Formula; Symmetry; System; Method; Remark; Result
SiO2 on fully strained Si0.5Ge0.5(001) (a∥ = a_Si); -; Si dangling bond (backed by two Si and one Ge, a centre of the Pb family) near the interface, 0.9 Å into the Si0.5Ge0.5 from interface 1, total charge 0, reaction: Si• + HF → Si-F + H; DFT-r2SCAN; "one path at one site in one model; the released atom ends up bonded, not free; an end point may not be fully relaxed; more than one step, with one saddle converged; the path dips below its end; only H's modes are counted; not checked against measurements"; "ΔZPE of the forward barrier for H -0.179 eV; zero-point energy correction to the forward activation energy, with deuterium -0.127 eV; change in reverse barrier height due to zero-point energy, H case -0.081 eV; ZPE correction to the reverse activation energy (D) -0.057 eV; ΔE_ZPE (reaction, H) -0.099 eV; ΔZPE of reaction for D -0.070 eV"
O interstitial in amorphous In-Ga-Zn-O (In:Ga:Zn = 2:3:1); -; site that relaxes to a peroxide ion in charge state 0, with one O bonded to Ga at 1.90 Å and In at 2.16 Å and the second O to Ga at 1.94 Å and Zn at 2.18 Å, EF = E_CBM, μ referenced to ½O2; DFT-HSE06; "a learned potential made the glass; not checked against measurements, and a related check on crystals missed; a single hole may be bound too weakly; one site in one model; includes a lasting rearrangement of the glass"; E^f (q = -1) 0.03 eV
monoclinic ZrO2; P21/c; Se on O's site, charge +1, spin 1/2, on the O site with 3 Zr at a mean 2.09 Å, about C1 symmetry, nucleus: O with 3 Zr at 2.06 to 2.27 Å, 2.42 Å from the atom with the most spin; DFT-HSE06; this charge is never the stable one; "¹⁷O Fermi contact term -48.2 MHz; ¹⁷O anisotropic hfi parameter (A∥ − a)/2 -36.9 MHz; e²qQ/h for ¹⁷O -2.18 MHz; nuclear quadrupole coupling asymmetry η 0.42; net spin within the atom's Voronoi cell 0.222 electrons; s-orbital spin population in the atom's PAW sphere 0.007 electrons"
W(NtBu)2(NMe2)2 adsorbed on bare AlN(10-10); -; molecular adsorbate, areal density 0.59 nm⁻²; RPBE-D3//r²SCAN+rVV10; "not checked against measurements; at best metastable, as a reacted form is lower in r2SCAN+rVV10"; adsorbate binding energy Eb (more negative = stronger binding) -4.40 eV
Br-Ge(100) surface (2×1, 1 Br on each dimer atom); -; etch step (*Ge)2(*GeBr)GeBr + H2O(g) → (*Ge)2GeBr(OH) + *GeHBr (H2O breaking the Ge-Ge dimer bond), in-plane cell area of 1.28 nm²; r²SCAN+rVV10; not checked against measurements; "binding energy of the reactant to the surface (negative if bound) -0.51 eV; ΔE (separated reactants → product) 1.02 eV; product energy relative to the separated reactants at the best site found 0.74 eV"
the reaction Al(CH3)2Cl* → Al(CH3)Cl* + CH3* on Al/Ni-terminated NiAl(110) precovered with 3.0 Me-amd per nm²; -; 1.64 nm² cell, Me-amd: N,N'-dimethylacetamidinate; harmonic transition-state theory on rev-vdW-DF2; "this method missed its lab check on clean surfaces' barriers; any barrier to entering the layer is left out; may be too fast, as any rise to the separated fragments isn't counted"; log10 of the probability of reaction per impinging gas molecule at 300 °C, provided the layer does not block it -9.3
AlAs (F-43m) with Si on 3.12% of the As sites (6.8×10²⁰ cm⁻³); -; periodic array of neutral dopants, at the undoped r2SCAN lattice, no spin-orbit coupling; DFT-r2SCAN; the same calculation in HSE06 missed its lab check; "calculated Eg(charged) − Eg(neutral) for the undoped host with as many holes in jellium 0.025 eV; hole optical effective mass (undoped host, same hole concentration, jellium background) 0.554 m_e; unscreened plasma energy of the pristine host with as many holes and a uniform compensating background charge 1.30 eV"
non-crystalline In-Zn oxide of metal composition In:Zn = 2:1; -; "Zn atom (bonded to 4 O and 1 H; to 4 O without the defect; 1.84 Å from the defect) at an O vacancy holding one H (charge -1; as H on metal; the missing O was bonded to 3 In and 1 Zn; nearest metals In at 1.9 Å, In at 2.1 Å, In at 2.6 Å, Zn at 2.7 Å and In at 2.9 Å)"; HSE06 on r²SCAN geometries; "such values missed their lab check; a learned potential made the glass; it may ionize in a larger cell; metals trap two of the electrons, and in HSE06 such forms are almost never as stable as charge +1"; zinc-67 quadrupolar coupling C_Q 35.8 MHz
the gas-phase ligand exchange NbHCl4 + SiH4 → NbH2Cl3 + SiH3Cl; -; -; transition-state theory with Eckart tunneling on ωB97M-V//ωB97X-D3(BJ); not checked against measurements; "log10(k∞/cm³ molecule⁻¹ s⁻¹) at 100 °C -25.2; log10(k∞/cm³ molecule⁻¹ s⁻¹) at 200 °C -22.7; log10(k∞/cm³ molecule⁻¹ s⁻¹) at 300 °C -21.1; log10(k∞/cm³ molecule⁻¹ s⁻¹) at 400 °C -19.9"
amorphous multicomponent oxide with In, Ga and Zn cations in a mole ratio of 1:1:2; -; "Zn atom (bonded to 4 O; 3.53 Å from the defect) at an O vacancy holding one H (charge -1; as H on metal; the missing O was bonded to 1 In and 3 Zn; nearest metals Zn at 1.7 Å, In at 1.8 Å, Zn at 2.2 Å, Zn at 2.5 Å and Zn at 3.5 Å)"; LAK on r²SCAN geometries; "such values missed their lab check; a learned potential made the glass; it may ionize in a larger cell; metals trap two of the electrons, and in HSE06 such forms are almost never as stable as charge +1"; zinc-67 quadrupolar coupling C_Q -15.2 MHz
surface reaction CHCHCHCHCH(ads) + O(ads) → CHCHCCHCH(ads) + OH(ads) on Ir(100); -; -; RPBE//rev-vdW-DF2; not checked against measurements; ΔE of reaction with adsorbates at infinite separation -0.84 eV
O-vacancy center near the dielectric/semiconductor interface of HfO2/SiO2/s-Si0.5Ge0.5(001) (strained to Si); -; 0.3 Å into the Si0.5Ge0.5 from interface 1, the upper (001) face of Si0.5Ge0.5 against SiO2, total charge +1, reaction: Si-H-Si → Si-Si + H on a nearby anion; r²SCAN + harmonic transition-state theory; "one path at one site in one model; the products have a lower arrangement; only H's modes are counted; no tunnelling; not checked against measurements"; "hydrogen/deuterium rate ratio of the back reaction at 125 °C 4.6; hydrogen/deuterium rate ratio of the back reaction at 400 °C 2.6"
diamond cubic silicon; -; substitutional Al neighboring the Ni interstitial, q = -1, point group Cs; RPBE at r²SCAN's lattice; -; average Al–Si bond length (2 bonds of the defect Al, 64-site supercell, single k-point) 2.389 Å
amorphous multicomponent oxide with In, Ga and Zn cations in a mole ratio of 1:1:4; -; "15 O atoms (those within 4 Å of the defect) at an O vacancy holding one H (charge -1; as H on metal; the missing O was bonded to 1 In and 2 Zn; nearest metals Zn at 1.6 Å, Zn at 1.8 Å, In at 1.8 Å, In at 2.8 Å and Zn at 2.8 Å)"; DFT-r2SCAN; "not checked against measurements; a learned potential made the glass; metals trap two of the electrons, and in HSE06 such forms are almost never as stable as charge +1; without the cell's charged background, about 0.2 eV higher per unit of positive charge"; average defect-induced change in the initial-state O 1s binding energy of the same atoms -0.12 eV
orthorhombic Mo2C (dimolybdenum carbide); Pbcn; B_i migration, B2H6/H2 atmosphere with 1 bar of each gas, along the fastest direction [001], extrapolated from the dilute regime assuming no compound forms; r²SCAN + harmonic transition-state theory; "not checked against measurements; one saddle of the network is mostly a move of host atoms, with an assumed prefactor; beyond the dilute limit, so only a formal value"; "common logarithm of the permeability coefficient in atoms per metre per second at 400 °C 6.5; common logarithm of the permeability coefficient in atoms per metre per second at 800 °C 14.5"
reaction CNH2* → NH2* + C* on Al-terminated D023-ZrAl3(110); -; -; r²SCAN+rVV10//rev-vdW-DF2; not checked against measurements; ΔE of reaction with adsorbates at infinite separation -1.38 eV
fluorinated monoclinic HfO2(-111) with a surface F density of 18.3 × 10¹⁴ cm⁻²; -; F atom (bonded to W, and to Hf of the surface) of intact adsorbed WF6, surface coverage 0.76 nm⁻²; r²SCAN ΔSCF on r²SCAN+rVV10 geometries; "its lab check passed, but had no case like this; the surface is metastable, as it has a lower form; a bond of the surface opens"; binding energy Eb of the fluorine 1s level with respect to the vacuum level of the surface without adsorbates (calibrated to one measured line) 693.43 eV
thermal ALD cycle Mo(C6H6)2/purge/O3/purge/H2/purge for Mo growth on Mo(111); -; doses: 10 Pa for 2 s then 100 Pa for 10 s then 100 Pa for 10 s, with 5 s purges; a mean-field microkinetic model on rev-vdW-DF2 (worse than guessing on published processes); "this model missed its lab check; the model has no sink for the precursor's carbon, so any that stays limits growth; saturation is unsure, as dense layers rebuild the surface; no growth of Mo, with solid MoO2 favoured; that may be false, as this functional puts deposition too far uphill; the lack of growth may be false, as a ligand can't leave in the model"; "net number of Mo atoms deposited per unit area per cycle at 100 °C 0.00 atoms/nm²; net number of Mo atoms deposited per unit area per cycle at 200 °C 0.00 atoms/nm²"
Mg+Sn co-substituted AlN in the zinc blende structure (cation site fractions: Mg 16.7%, Sn 16.7%); -; fully relaxed Al32Mg8Sn8N48 supercell, one special quasi-random structure; HSE06 on r²SCAN+rVV10 geometries; not checked against measurements; E − Ewz 20.5 meV per formula unit
non-crystalline In-Ga oxide of metal composition In:Ga = 2:1; -; "O atom (of a hydroxyl; neighbours In at 2.19 Å (which has 6 O), In at 2.34 Å (6 O), In at 2.49 Å (6 O); H at 0.979 Å; 0.98 Å from the defect) at interstitial H (charge +1; as a hydroxyl; nearest metals In at 2.5 Å, In at 2.7 Å, In at 2.7 Å, In at 2.8 Å and In at 2.9 Å), 1 eV broadening applied, energy calibrant: measured ZnO peak"; r²SCAN with a full core hole; "such values missed their lab check; a learned potential made the glass"; "E_onset (O K-edge, σ = 0.25 Mb) 532.76 eV; E_centroid (O K-edge XAS, 528–548 eV) 539.16 eV; E_peak (O K-edge XAS, peak 1 of 3) 534.3 eV; hν at the 2nd of 3 O K-edge absorption maxima 536.3 eV; E_peak (O K-edge absorption, peak 3 of 3) 538.5 eV"
Al-site Co at the Σ11 (113) symmetric grain boundary ([1-10] tilt axis) of L12-type Al3Sc; -; one solute per 1.11 nm² of GB, occupying the Al site that is most compressed; DFT-r2SCAN; not checked against measurements; energy of the segregated solute minus that of the solute on a substitutional site in bulk Al3Sc 0.18 eV
the gas-phase dissociative ionization e⁻ + Co(CF3)(CO)4 → Co(CO)4⁺ + CF3 + 2 e⁻; -; -; r²SCAN-D4//ωB97X-D3(BJ); "not checked against measurements; a ground state's spin is unsure"; thermochemical threshold Eth(0 K) 10.20 eV
rutile SnO2; P42/mnm; Al on Sn's site next to F on O's site, charge +1, spin 1/2, about Cs symmetry, nucleus: F with 2 Sn at 2.18 to 2.19 Å and 1 Al at 2.21 Å, part of the defect, 2.98 Å from the atom with the most spin; r²SCAN on HSE06 geometries; -; net spin within the atom's Voronoi cell -0.001 electrons
non-crystalline In-Zn oxide of metal composition In:Zn = 1:3; -; "Zn atom (neighbours O at 2.01, 2.04, 2.05 and 2.13 Å; H at 1.76 Å; nearest metal Zn at 2.78 Å; 1.76 Å from the defect) at an O vacancy holding one H (charge +1; as H on metal; the missing O was bonded to 1 In and 3 Zn; nearest metals Zn at 1.8 Å, Zn at 2.0 Å, In at 2.4 Å, Zn at 2.5 Å and Zn at 3.0 Å)"; LAK ΔSCF on r²SCAN geometries; "not checked against measurements; a learned potential made the glass; without the cell's charged background, about 0.2 eV higher per unit of positive charge"; XPS chemical shift ΔEb of the Zn 2p level relative to its mean in the defect-free film 0.12 eV
β-gallium oxide; C2/m; Fe replacing Ga neighboring Zn replacing Ga, lowest-energy configuration for each charge state; DD-r²SCAN; "the supercell may bias an open shell's anisotropy; not checked against measurements"; "biaxial strain coefficient of the formation energy ((001) plane, tensile strain positive) in charge state -1, Fermi energy at the valence-band maximum -90 meV/%; formation energy change per unit tensile strain under [100] uniaxial stress, q = -1, EF at the valence band maximum -23 meV/%"
a shorted capacitor of tetragonal (P4mm) PbZr0.5Ti0.5O3 (001) between Ir-ended IrAl(001) electrodes; -; 16 cation planes thick, ending in (Zr,Ti)O2 below and PbO above, ordered alloy, CsCl-type IrAl strained to fit the film, abrupt single-domain model, at the top electrode; RPBE on r²SCAN+rVV10 geometries; "the same calculation in r2SCAN+rVV10 missed its lab check; the electrode is strained by up to 5.7%; sensitive to the k-mesh; carriers spilled into the film in r2SCAN+rVV10, so barriers and fields reflect a pinned band edge, not the interface; includes any change in the interface's bonding"; ΔφBn on switching P from pointing toward the electrode to pointing away from it 0.17 eV
phosphosilicate glass with one P to eight Si (modelled as Si32P4O74); -; reaction P-O + CH3OH → P-OCH3 + H-O of one molecule with one P-O bond, at one 1.58 Å bond picked as typical, with the attacked P bonded to 4 O, and the leaving O to 2 P at an angle of 132° to the bond, in the product; r²SCAN+rVV10; the glass is a bond-switching model; "distance between the attacked P and the leaving O 3.55 Å; P···O separation of the attacked centre and the guest molecule's O 1.56 Å; interatomic distance between the reacting molecule's O and the migrating H 3.72 Å; r(leaving O···transferred H) 1.02 Å"
amorphous multicomponent oxide with In, Ga and Zn cations in a mole ratio of 2:1:3; -; "O atom (bonded to 3 In and 1 Ga; 2.83 Å from the defect) at an O vacancy holding one H (charge -1; as H on metal; the missing O was bonded to 2 In, 1 Ga and 1 Zn; nearest metals In at 2.0 Å, In at 2.2 Å, Zn at 2.5 Å, Ga at 3.0 Å and Zn at 3.1 Å)"; LAK on r²SCAN geometries; "such values missed their lab check; a learned potential made the glass; metals trap two of the electrons, and in HSE06 such forms are almost never as stable as charge +1; the sign means little, as η is near 1"; NQCC C_Q for ¹⁷O 3.00 MHz
atomic aluminum adsorbed on a freestanding monolayer of gray arsenic; -; -; rev-vdW-DF2; -; most stable charge state for EF at midgap 0.00 e
tetragonal HfSiO4 (hafnium silicate); I4_1/amd; Co replacing Hf, lowest-energy configuration for each charge state; DFT-HSE06; not checked against measurements; "charge-state -1 relaxation volume, Fermi level pinned to the valence band edge -3.2 Å³; Ω_rel for q = -1 with EF at the conduction-band minimum -7.2 Å³"
Si4O5N2 layer on the (001) surface of silicon; -; "O atom (bonded to 3 Si at 1.75 to 1.92 Å; 4.7 Å from the defect's centre; 0.7 Å into the amorphous Si4O5N2 from the interface) at an N vacancy (charge +1; 1.6 Å into the amorphous Si4O5N2 from the interface) in a stack"; HSE06 ΔSCF; "atoms' shifts narrowly missed their lab check; one small model of the interface"; ΔEB(O 1s) relative to the same atom in the defect-free system 2.17 eV
H interstitial near the HfO2/GaN(0001) interface; -; HfO2 on N-face GaN(000-1), interface 2, 0.1 Å deep in the GaN, 1 N neighbours for q = +1, 2 Hf for q = -1; DFT-r2SCAN; "one site in one model; shallow levels aren't counted"; "q(EF = E_VBM), GaN 1 e; equilibrium charge state with EF at the conduction band edge of GaN -1 e"